LAK on r²SCAN geometries gives an O atom (bonded to 3 In and 1 Zn; 3.45 Å from the defect) at interstitial H (charge -1; as a hydroxyl; nearest metals In at 2.6 Å, In at 2.8 Å, Zn at 2.8 Å, In at 2.9 Å and Zn at 3.0 Å) in non-crystalline In–Ga–Zn oxide with [In]:[Ga]:[Zn] = 4:2:3 (remark: such values missed their lab check; a learned potential made the glass; it may ionize in a larger cell; metals trap two of the electrons, and in HSE06 such forms are almost never as stable as charge +1) a ¹⁷O QCC (C_Q) of -1.60 MHz. HSE06 on r²SCAN geometries predicts that an O atom (bonded to 2 In and 2 Zn; 3.47 Å from the defect) at interstitial H (charge +1; as a hydroxyl; nearest metals Zn at 2.4 Å, In at 2.5 Å, Zn at 2.6 Å, In at 2.7 Å and Zn at 2.7 Å) in amorphous In-Zn-O with In:Zn = 1:1 (remark: such values missed their lab check; a learned potential made the glass; includes a lasting rearrangement of the glass) has a ¹⁷O QCC (C_Q) of -2.85 MHz. DFT-r2SCAN gives an O atom (bonded to 2 In and 2 Zn; 2.37 Å from the defect) at an O vacancy (charge +2; the missing O was bonded to 2 In and 1 Zn; nearest metals In at 2.2 Å, Zn at 2.4 Å, In at 2.4 Å, In at 3.1 Å and Zn at 3.2 Å) in non-crystalline In–Ga–Zn oxide with [In]:[Ga]:[Zn] = 2:1:1 (remark: such values missed their lab check; a learned potential made the glass) a ¹⁷O QCC (C_Q) of 2.95 MHz and a quadrupolar asymmetry parameter η$_{Q}$ of 0.15. DFT-r2SCAN predicts that an O atom (bonded to 1 In and 2 Ga; to 2 In and 2 Ga without the defect; 2.82 Å from the defect) at an O vacancy holding one H (charge -1; as H on metal; the missing O was bonded to 3 In and 1 Zn; nearest metals Zn at 1.6 Å, In at 2.0 Å, In at 2.3 Å, In at 2.5 Å and Ga at 3.6 Å) in InGaZnO$_{4}$ with an amorphous structure (remark: such values missed their lab check; a learned potential made the glass; metals trap two of the electrons, and in HSE06 such forms are almost never as stable as charge +1) has a ¹⁷O QCC (C_Q) of -3.39 MHz and a quadrupolar asymmetry parameter η$_{Q}$ of 0.84.